DFT results

When a cerium substitutional on zirconium in HZO (No. 2) (ordered alloy) is calculated with HSE, the Ce–O nearest-neighbour bond length for charge 0 is 2.12 Å, the off-center displacement of Ce (charge state 0) is 0.05 Å, the Ce–O nearest-neighbour bond length for charge -1 is 2.23 Å and the off-center displacement of Ce (charge state -1) is 0.09 Å.
We ran rev-vdW-DF2 on Ir(hfac)(CO)2 adsorbed on Ir(111) precovered with 5.6 NH per nm² (1.61 nm² cell, hfac: hexafluoroacetylacetonate) (remark: this method missed its lab check on clean surfaces; the layer rearranges into a lower form than its reference; the layer has a lower arrangement that the search missed; the search may have missed a lower arrangement of the layer) and found that its binding energy to the surface (negative if bound) is -2.74 eV.
When the splitting of the silicon–bromine bond of Si(SiH3)3–Br (a cluster mimicking silicon etched with a halogen) by OH⁻ in water (reactants plus 3 explicit H2O, etchant conc. 1 M, direct non-adduct route) is calculated with LC-ωPBE-D3(BJ)/SMD//B3LYP-D4 (remark: this method missed its lab check; rough, as its top isn't a saddle), the Gibbs energy of activation at 25 °C taken as the largest increase from the reactants or any preceding minimum is 34.2 kJ/mol and the log₁₀(k_TST/s⁻¹) per bond (25 °C, [etchant] = 1 M) is 6.8.
We ran optB88-vdW//rev-vdW-DF2 on N2 adsorbed on Rh(111) precovered with 1.3 hfac per nm² (1.57 nm² cell, hfac: hexafluoroacetylacetonate) (remark: the same calculation in rev-vdW-DF2 missed its lab check on clean surfaces; the clean surface's cell may differ in width) and found that its ΔE_ads relative to the clean surface (positive = weaker adsorption) is -0.09 eV.
When the reaction NH3(g) + CH3* → NH2* + CH4(g) (exchange with a surface group; the molecule's H atom bonds to the surface group's C atom, and the rest of the molecule stays on the surface) at a surface Ga atom on biaxially strained GaN(10-10) (−1.5% in plane, otherwise clean) (H bonded to a neighbouring N, A = 1.28 nm² per cell) is calculated with r²SCAN+rVV10 (remark: not checked against measurements), the ΔE_ads before reaction (negative if bound) is -1.73 eV, the overall reaction energy, from separated reactants to separated products is -0.47 eV, the energy of the adsorbed products relative to the separated reactants, before desorption is -0.78 eV and the E_des of the gaseous product is 0.30 eV.
When a substitutional sulfur dopant neighboring a substitutional antimony dopant in diamond cubic silicon (charge 0, spin 1/2, about C3v symmetry, nucleus: S with 3 Si at 2.31 Å, part of the defect, 2.31 Å from the atom with the most spin) is calculated with r²SCAN on HSE06 geometries (remark: the cell is far too small for this state; the isotropic part lacks core polarization), the A_iso(³³S) is 130 MHz and the anisotropic ³³S hyperfine parameter b (A∥ = a + 2b) is 2.82 MHz.
We ran HISS on a copper vacancy in cuprite copper(I) oxide (μ_tot(q = 0) = 1 μB, μ_tot(q = -1) = 0 μB, q = 0 in a metastable atomic configuration) (remark: such values missed their lab check) and found that its Franck–Condon relaxation energy in charge state 0 after a vertical transition from charge state -1 is 0.10 eV, its S (q = 0, from the q = -1 geometry) is 5.4, its effective phonon energy ħΩ in charge state 0, along the 0/-1 configuration coordinate is 14 meV, its Franck–Condon relaxation energy in charge state -1 after a vertical transition from charge state 0 is 0.11 eV, its S (q = -1, from the q = 0 geometry) is 6.1 and its effective phonon energy ħΩ in charge state -1, along the 0/-1 configuration coordinate is 14 meV.
We ran r²SCAN ΔSCF on r²SCAN+rVV10 geometries on a C atom (in a molecule with no bond to the surface; bonded to H, C and 2 Co) of intact adsorbed dicobalt hexacarbonyl tert-butylacetylene on hydroxylated α-cristobalite SiO2(101) (single silanols, 4.9 OH/nm²) (surface concentration Γ = 0.61 nm⁻²) (remark: its lab check passed, but had no case like this) and found that its C 1s binding energy (referenced to the vacuum level of the adsorbate-free surface, calibrated to one measured line) is 289.70 eV.